First-principles data

Within DFT-r2SCAN, CaLaPt$_{4}$ (space group Immm, No. 71) is found to have a lowest zone-centre optic mode frequency (negative when imaginary) of 32.94 cm^-1.
CoPS (space group Pmn21) (+1% uniaxial strain along [100]) was studied in DFT-r2SCAN, where its volume per atom equals 13.5 Å^3/atom.
Within rMS-RPBEl, TaTiSi$_{2}$ (space group Pmn2$_{1}$, No. 31) (remark: doubtful: it includes the strain energy of another functional's geometry) is found to have an E$_{form}$ of -0.57 eV/atom.
Y$_{3}$ScO$_{6}$ (space group R$\bar{3}$, No. 148) (+2% axial strain along [11$\bar{2}$0] at fixed cross-section) was studied in DFT-r2SCAN, where its static dielectric constant κ equals 13.8.
Within DFT-r2SCAN, HfTiB$_{4}$ (space group P6/mmm, No. 191) is found to have an E$_{form}$ of -1.09 eV/atom.
Within DFT-r2SCAN, W3MoAl2C2 (space group P3m1) (on the lattice of Nb3MoAl2C2) (remark: doubtful) is found to have a c-axis electron-phonon resistivity at 300 K of 120.0 μΩ·cm.
YAuCu (space group I4mm, No. 107) was studied in DFT-PBEsol, where its ρ(300 K) equals 14.8 μΩ·cm.
HfZr5In3N3 (space group Cm) was studied in DFT-r2SCAN, where its mean In-site bond distance (CN = 13) equals 3.242 Å.